crystal & symmetry & system & method & remark & result & experiment \\
\hline
Co$_{3}$NiCu$_{6}$ & R3m & - & r²SCAN & - & formation energy from the elements 0.03 eV atom⁻¹ & - \\
Ir$_{2}$WO$_{6}$ (11-21) surface & P321 & - & r²SCAN & may be polar & surface formation energy 1.72 J m⁻² & - \\
CrGeI$_{4}$ & P2/m & - & r2SCAN+rVV10 & - & crystal density 5.13 g cm⁻³; energy above the lowest-energy combination of other phases 79 meV per atom; E$_{coh}$ per atom 2.70 eV atom⁻¹ & - \\
Cs$_{4}$BiCu$_{6}$SbF$_{22}$ & P1 & - & r2SCAN+U & the magnetic order is undecided & largest local moment 0.82 μB; saturation magnetization 0.04 T; min(E$_{non}$-FM) − E$_{FM}$ -15 meV per magnetic atom & - \\
ScTiOsO$_{6}$ & P321 & - & r2SCAN+U & - & crystal density 6.28 g cm⁻³; energy above the lowest-energy combination of other phases 2 meV per atom & - \\
LiAl(CO$_{3}$)$_{2}$ & R-3 & - & r²SCAN & - & atomic volume 8.7 A^3/atom & - \\
NaBaPoBr & P4/nmm & - & r²SCAN & - & elastic shear modulus 12 GPa; elastic modulus 31 GPa & - \\
Zn$_{2}$SiO$_{4}$ & I4/mmm & non-spin-polarized & r²SCAN & - & formation energy from the elements -1.80 eV atom⁻¹ & Zn2SiO4 (R-3): formation enthalpy = -1636.7 kJ/mol (298 K) \\
Sc3Ti3Mn6Ge4Si2 & P-62m & - & r²SCAN & - & bulk modulus 94 GPa & - \\
ZrSnW2N6 & R3 & - & r2SCAN+rVV10 & - & atomic volume 11.7 A^3/atom & - \\
CoPd$_{2}$Au$_{6}$Cd$_{9}$ & C2/m & - & r²SCAN & - & crystal density 12.55 g cm⁻³; energy above the lowest-energy combination of other phases 57 meV per atom; E$_{coh}$ per atom 2.60 eV atom⁻¹; total density of states (TDOS) at E$_{F}$ 0.29 per eV per atom & - \\
LiFeAsO$_{4}$ & C222$_{1}$ & - & r2SCAN+U & - & largest local moment 3.35 μB; saturation magnetization 0.00 T; min(E$_{non}$-FM) − E$_{FM}$ -2 meV per magnetic atom & - \\
LiZn2ScS4 & P3m1 & - & r²SCAN & - & atomic volume 19.7 A^3/atom & - \\
Lu6CdSnO12 & R3 & - & G₀W₀@r2SCAN, before the exciton & - & calculated G0W0 band gap without excitonic effects 5.33 eV & - \\
Ti$_{4}$Mn$_{5}$NiGe$_{2}$ & Amm2 & - & r²SCAN & - & crystal density 6.55 g cm⁻³; energy above the lowest-energy combination of other phases 47 meV per atom; E$_{coh}$ per atom 4.30 eV atom⁻¹; total density of states (TDOS) at E$_{F}$ 0.37 per eV per atom & - \\
KBe$_{2}$TaO$_{5}$ & R3m & - & r²SCAN & - & calculated VBM–CBM gap 3.77 eV & - \\